1. Si(100)-(2×1):H with one H per dimer atom, etch step (*Si)2(*SiH)SiH + F2(g) → (*Si)2SiHF + *SiHF (F2 breaking the Si-Si dimer bond; doped with As; As in place of a subsurface Si, two bonds from the site), simulation cell of 1.18 nm²: RPBE//r2SCAN+rVV10 (remark: not checked against measurements; a state is metallic, and so sensitive to the k-mesh; for very heavy doping, and the dopant's effect is uncertain by about 0.1 eV) reaction energy from separated reactants to product -6.85 eV
2. amorphous In₂O₃, O atom (bonded to 3 In; 3.67 Å from the defect) at an O vacancy with one H 2.5 Å away (charge -1; as H on metal; the missing O was bonded to 3 In; the metals nearest to the vacant site are In at 1.7 Å, In at 2.0 Å, In at 2.5 Å, In at 3.3 Å and In at 4.0 Å): DFT (r2SCAN) (remark: such values missed their lab check; a learned potential made the glass; it may ionize in a larger cell; metals trap two of the electrons, and in HSE06 such forms are almost never as stable as charge +1) ¹⁷O quadrupole coupling C_Q (eQV_zz/h) 3.63 MHz, η (EFG) 0.51
3. amorphous mixed oxide of indium, gallium and zinc in the atomic proportions 3:1:1, In atom (bonded to 6 O; 2.63 Å from the defect) at an O vacancy holding two H (charge +2; as one H on metal and a hydroxyl; the missing O was bonded to 1 In and 2 Ga; nearest metals Ga at 1.9 Å, Ga at 2.2 Å, In at 2.8 Å, In at 3.4 Å and In at 3.5 Å): DFT (r2SCAN) (remark: such values missed their lab check, which had only other elements; a learned potential made the glass) ¹¹⁵In NMR quadrupolar coupling parameter C_Q -235 MHz, η (EFG) 0.43
4. TiN(111), with a full layer of NH in the places of the next N, reaction N-H* + Si2Cl6 → N-Si(SiCl3)Cl2* + HCl (first ligand exchange; SiCl3 = trichlorosilyl), A = 0.93 nm² per surface cell: transition-state theory on rev-vdW-DF2//r2SCAN+rVV10 (remark: r2SCAN+rVV10 missed its lab check on barriers; a lower path may exist) log10 of the rate constant in s⁻¹ from the adsorbed state at 300 °C 0.7, log10 of the rate constant in s⁻¹ from the adsorbed state at 400 °C 2.3
5. amorphous In-Ga oxide (In:Ga = 1:5), Ga atom (bonded to 4 O at 1.85 to 1.89 Å) (the highest in coupling of 3 such), defect-free, quenched sample 7: r2SCAN with semicore states (remark: such values missed their lab check; a learned potential made the glass) C_Q(⁷¹Ga) 24.2 MHz
6. amorphous Al2O3 between TaN(001) electrodes, model's only O atom bonded to one Al and one Ta in the amorphous Al2O3 in a stack: PBEsol on r2SCAN geometries (remark: atoms' shifts narrowly missed their lab check; one small model of the interface; the stack has a lower, rebuilt form; the shift's zero is unsure by a few tenths of an eV) initial-state O 1s binding-energy shift (relative to the mean line 3 to 5.5 Å from the metal in the amorphous Al2O3) -0.72 eV
7. an O vacancy near the interface of amorphous Hf0.5Zr0.5O2 on amorphous SiO2, 5.4 Å into the amorphous SiO2 from interface 1, total charge 0, reaction: Si-Si + H2 → Si-H + H-Si: r2SCAN+rVV10 (remark: one path at one site in one model; the products have a lower arrangement; not checked against measurements) reverse energy barrier 1.70 eV, total-energy change from initial to final state 1.57 eV
8. In-Zn-O in the amorphous phase (In:Zn at. ratio 2:1), O atom (bonded to 3 In and 1 Zn; 3.02 Å from the defect) at an O vacancy (charge +2; the missing O was bonded to 3 In and 1 Zn; nearest metals In at 2.3 Å, In at 2.5 Å, In at 2.6 Å, In at 2.8 Å and Zn at 2.9 Å): DFT (r2SCAN) (remark: such values missed their lab check; a learned potential made the glass; includes a lasting rearrangement of the glass) ¹⁷O quadrupole coupling C_Q (eQV_zz/h) -1.45 MHz, η (EFG) 0.05
9. monoclinic hafnium oxide (P2₁/c), complex formed by an indium-on-hafnium substitution and the copper interstitial, charge -1, spin 1/2, about C1 symmetry, nucleus: Hf with 7 O at 2.04 to 2.28 Å, 4.36 Å from the atom with the most spin: r2SCAN on HSE06 geometries (remark: hardly checked against measurements for such a metal; this charge is never the stable one; the orbital term is left out, and may be large; the isotropic part lacks core polarization) ¹⁷⁷Hf Fermi contact hyperfine interaction 38.7 MHz, axial part (A∥ − A_iso)/2 of the ¹⁷⁷Hf hyperfine tensor 1.05 MHz
10. reaction H₂* + F* → HF* + H* on Rh(111) precovered with 11.9 F per nm², in-plane cell area 1.01 nm²: harmonic transition-state theory on r2SCAN+rVV10//rev-vdW-DF2 (remark: the same calculation in rev-vdW-DF2 missed its lab check on clean surfaces' barriers; the slab's lower magnetic state isn't used) lg(kf/s⁻¹) at 200 °C, site-normalised, unit coverages 9.9, lg(kf/s⁻¹) at 300 °C, site-normalised, unit coverages 10.3, lg(kf/s⁻¹) at 400 °C, site-normalised, unit coverages 10.6
11. layered hexagonal (held flat) Al0.75Sc0.25N with Si on 6.25% of the cation sites and compensating vacancies on 2.08% of the cation sites, clamped to the wurtzite phase's (0001) plane at -1% biaxial strain, one quasi-random Al32Sc12Si3N48 cell: HSE06 on r2SCAN+rVV10 geometries (remark: this method missed its lab check) calculated E_gap (counting any defect levels) 3.1 eV
12. ordered Mg₀.₁₂₅Zn₀.₈₇₅Se (F-43m), rhenium-on-magnesium substitution, alloy with an ordered atomic arrangement: r2SCAN with HSE06 band edges (remark: such peaks were too low in GaN) PL peak position for radiative electron capture by the +2 charge state 1.61 eV
13. rock-salt MgO with 1 Ge for Mg and 1 Mg vacancy in 16 formula units, lowest arrangement found, stress-free, space group I4/mmm: HSE06 on r2SCAN+rVV10 geometries (remark: not checked against measurements) calculated E_gap 6.1 eV
14. densified non-crystalline SiO₂, reaction Si-O + H2 → Si-H + H-O of one molecule with one Si-O bond, for one 1.65 Å Si–O bond chosen for its low-energy transition state, attacked Si coordinated by 4 O, leaving O by 2 Si, Si–O–Si angle 124°: transition-state theory on r2SCAN+rVV10 (remark: not checked against measurements; the glass is a bond-switching model; no tunnelling or back reaction) log₁₀ A (pre-exponential factor A in s⁻¹, with zero-point correction, 900 °C) 12.3
15. wurtzite ZnO with Ca on 25% of the cation sites, (0001) film at +1% biaxial strain, one quasi-random Zn36Ca12O48 cell, uniform polarization reversal through the layered hexagonal structure: DFT (LDA) (remark: the same calculation in r2SCAN+rVV10 missed its lab check; real films switch at far lower fields) intrinsic coercive field from the maximum slope of the switching path, forward 18.0 MV/cm, intrinsic coercive field for backward switching, from the steepest slope of the energy path 17.4 MV/cm
16. gaseous La(NEtMe)2(OH)⁺, doublet, cation of: bis(ethylmethylamido)(hydroxo)lanthanum: ωB97X-D3(BJ) highest Hirshfeld spin population on one ethylmethylamido ligand 0.96, Hirshfeld spin population of the OH ligand 0.01
17. zinc-blende InP (F-43m), Sb on In's site, in its lowest form at each charge: DFT (r2SCAN) E(+/0) - E_VBM 0.89 eV, dε(+1/0)/dP, referenced to the VBM 22 meV/GPa, d[EC − ε(+1/0)]/dP 64 meV/GPa
18. gaseous GeBrI2, name: bromodiiodogermyl radical: G0W0@ωB97X-D3(BJ)//ωB97X-D3(BJ) (remark: not checked against measurements) ionisation energy of occupied level 7, counted from the highest, degenerate levels grouped 11.0 eV, ionisation energy of occupied level 8, counted from the highest, degenerate levels grouped 11.5 eV, ionisation energy of occupied level 9, counted from the highest, degenerate levels grouped 11.9 eV, ionisation energy of occupied level 10, counted from the highest, degenerate levels grouped 12.2 eV, ionisation energy of occupied level 11, counted from the highest, degenerate levels grouped 12.4 eV, ionisation energy of occupied level 12, counted from the highest, degenerate levels grouped 12.5 eV
19. Sr/Ti co-substituted GaN in the layered hexagonal phase, kept flat, with cation-site fractions of 4.17% and 4.17%, respectively, zero pressure, one Ga₄₄Sr₂Ti₂N₄₈ SQS: r2SCAN+rVV10 (remark: not checked against measurements) energy referenced to the wurtzite polymorph 440.8 meV per formula unit
20. the aqueous oxidation of the Ga-P bond of Ga(OH)2(H2O)-PH2 (a cluster model of GaP) by Br2, 3 further explicit waters, etchant at 1 mol/L, multistep oxidation: ωB97M-V/SMD//B3LYP-D4 (remark: this method missed its lab check; includes the metal's uptake of water; the metal may hold too few waters) Gibbs energy of the intermediate relative to the separated reactants (with the bond whole and no new group other than water on the metal after the oxidant has split, 25 °C) -164.2 kJ/mol
21. hexagonal La2O3 (P-3m1), Si on La's site next to interstitial O, charge -1, at a 4-fold site of O, C1 but nearly Cs symmetry, local vibrational mode: the 2nd highest of 5: DFT (r2SCAN) (remark: its lab check passed, but had no case like this; the structure may be metastable in r2SCAN) isotopic shift Δν in the harmonic approximation (³⁰Si relative to ²⁸Si at the Si atom of the defect) -11.9 cm^-1
22. wurtzite aluminum nitride (P6₃mc), technetium-on-aluminum substitution, charge -2, spin 2, about Cs symmetry, nucleus: Al with 4 N at 1.82 to 1.91 Å, 3.01 Å from the atom with the most spin, mean of 2 alike: hybrid DFT (HSE06) ²⁷Al quadrupolar coupling constant -5.79 MHz, quadrupole asymmetry parameter 0.63, site spin magnetisation (Voronoi-cell integration) 0.026 electrons, s-orbital spin population in the atom's PAW sphere 0.001 electrons, p contribution to the site's PAW-sphere spin magnetisation 0.004 electrons, d-orbital spin population in the atom's PAW sphere 0.005 electrons
23. initially bare GaAs(110), after adsorbing 26.6 O per nm², reaction H2O(g) → O(surface) + H2(g), 1.35 nm² cell: RPBE//r2SCAN+rVV10 (remark: r2SCAN+rVV10 missed its lab check on metals; a rebuilt layer, which a real surface needn't reach) mean energy change of the reaction on going from zero to this coverage 0.40 eV
24. In-Zn-O in the amorphous phase (In:Zn at. ratio 5:1), In atom (bonded to 5 O; 3.83 Å from the defect) at an O vacancy (charge 0; the missing O was bonded to 1 In and 2 Zn; nearest metals Zn at 1.6 Å, Zn at 1.6 Å, In at 1.8 Å, In at 3.1 Å and In at 3.6 Å): DFT (r2SCAN) (remark: not checked against measurements; a learned potential made the glass; with the core hole its sign may differ) initial-state ΔBE(In 1s) vs. the In mean in the defect-free film 0.06 eV, In 1s binding energy shift in the initial-state approximation, relative to the same atom without the defect 0.04 eV